Calculated properties

Compound  Case  Method  Remark  net areal density of Nb atoms added per cycle at 100 °C [atoms/nm²]  net areal density of Si atoms added per cycle at 100 °C [atoms/nm²]  net areal density of Nb atoms added per cycle at 200 °C [atoms/nm²]  net areal density of Si atoms added per cycle at 200 °C [atoms/nm²]  net areal density of Nb atoms added per cycle at 400 °C [atoms/nm²]  net areal density of Si atoms added per cycle at 400 °C [atoms/nm²]
thermal ALD of NbSi2 on Si-terminated NbSi2(10-12) from NbH3Cp2, then SiH2Cl2  doses: 10 Pa for 2 s then 100 Pa for 10 s, with 5 s purges  a mean-field microkinetic model on optB88-vdW//rev-vdW-DF2 (worse than guessing on published processes)  this model missed its lab check; the model has no sink for the precursor's carbon, so any that stays limits growth; some by-products' volatility is assumed; saturation is unsure, as dense layers rebuild the surface; no growth of NbSi2, with solid SiC favoured; that may be false, as this functional puts deposition too far uphill  0.00  0.00  0.00  0.00  -0.094  -0.19